DFT results

Formula  Symmetry  Method  net magnetic moment μ [Bohr magnetons per atom]
InCeOSe2  P4/nmm, #129  r²SCAN+SOC  0.11